First-principles data

rhombohedral BiCa2O6Os in R-3, No. 148, -2% biaxial strain in the (0001) plane / HSE06 / strain normal to the (0001) plane 2.016 %